| crystal | functional | remark | activation enthalpy at 298 K relative to the separated reactants on the doublet surface [kJ mol⁻¹] |
|---|---|---|---|
| gas-phase abstraction Rh(EtCp)(CO)2 + Br → Rh(cyclo[C(CHCH3)CHCHCHCH])(CO)2 + HBr | ωB97M-V//ωB97X-D3(BJ) | this method missed its lab check on activation energies; the saddle lies below the separated products | 1.0 |